Calculations on K2FeH5 [C2/m] with hybrid DFT (HSE06) yield a calculated band gap Eg of 2.87 eV.

With hybrid DFT (HSE06), we obtain for BiYCl6 [No. 174] a calculated band gap Eg of 4.29 eV.

With DFT (r2SCAN), we obtain for Y3La [No. 221] a calculated band gap Eg of 0.00 eV.

With r2SCAN+D4, we obtain for La3SbSe6 [No. 6] a calculated band gap Eg of 1.51 eV.

With r2SCANh, we obtain for RhK3 [No. 225] a calculated band gap Eg of 0.34 eV.

With hybrid DFT (HSE06), we obtain for LuMoO4Cl [P-1] a calculated band gap Eg of 4.11 eV.

With hybrid DFT (HSE06), we obtain for BiLi11O8 [No. 12] a calculated band gap Eg of 3.34 eV.

Calculations on Ni2MoWP4 [No. 59] with DFT (r2SCAN) yield a calculated band gap Eg of 0.00 eV.

Calculations on VBaLiO4 [No. 173] with r2SCAN+rVV10 yield a calculated band gap Eg of 4.32 eV.

Calculations on MoMnNd2O6 [No. 14] with r2SCAN+U (remark: 4f levels left out) yield a calculated band gap Eg of 1.37 eV.

With DD-r2SCANH, we obtain for BeMgO2 [No. 33] a calculated band gap Eg of 8.60 eV.

Calculations on VNiF6 [No. 148] with hybrid DFT (HSE06) yield a calculated band gap Eg of 3.31 eV.

With DFT (r2SCAN), we obtain for ThSrAs2 [No. 141] a calculated band gap Eg of 0.48 eV.

Calculations on FeO2H2Cl [No. 113] with DFT (r2SCAN) yield a calculated band gap Eg of 2.08 eV.

With DFT (r2SCAN), we obtain for PdNa2Cl4 [No. 130] a calculated band gap Eg of 1.46 eV.

With DFT (r2SCAN), we obtain for CsMnSb [P4/nmm] a calculated band gap Eg of 1.09 eV.

Calculations on GaGeTe [R-3m] with hybrid DFT (HSE06) yield a calculated band gap Eg of 0.89 eV.

With DFT (r2SCAN), we obtain for Be2NiNb [No. 166] a calculated band gap Eg of 0.00 eV.

With DFT (PBE), we obtain for CuRu2Mn6 [No. 139] a calculated band gap Eg of 0.00 eV.

With DD-r2SCANH with spin-orbit coupling, we obtain for ScNaSe2 [No. 11] a calculated band gap Eg of 2.40 eV.

Calculations on Cs2CoO2 [C2/m] with r2SCAN+rVV10 yield a calculated band gap Eg of 1.00 eV.

With hybrid DFT (HSE06), we obtain for Cu2SiS3 [Cmc21] a calculated band gap Eg of 2.38 eV. In the lab, Cu2SiS3 (phase not stated) shows a band gap of 2.56 eV.

With DFT (PBE), we obtain for Fe2SiO4F2 [No. 5] a calculated band gap Eg of 1.51 eV.

With DFT (r2SCAN), we obtain for Nb2Co [I4/mcm] a calculated band gap Eg of 0.00 eV.

With hybrid DFT (HSE06), we obtain for MgB4C2N2 [No. 18] a calculated band gap Eg of 2.43 eV.

With DD-r2SCANH with spin-orbit coupling, we obtain for AlCu2BS4 [No. 31] a calculated band gap Eg of 2.95 eV.

Calculations on Al2NiFeSi [No. 156] with DFT (r2SCAN) yield a calculated band gap Eg of 0.00 eV.

Calculations on N3S4Cl [No. 42] with hybrid DFT (HSE06) yield a calculated band gap Eg of 2.26 eV.

With hybrid DFT (HSE06), we obtain for CsNaHfTe3 [C2/c] a calculated band gap Eg of 1.67 eV.

With DFT (r2SCAN), we obtain for CoTiH4 [No. 123] a calculated band gap Eg of 0.00 eV.

With hybrid DFT (HSE06), we obtain for PdBaRbS7 [No. 8] a calculated band gap Eg of 1.91 eV.

With DFT (r2SCAN), we obtain for fluorite-type PbF2 a calculated band gap Eg of 4.93 eV. Experimentally, it has a band gap of 5.0 eV (CaF2 type, approximate).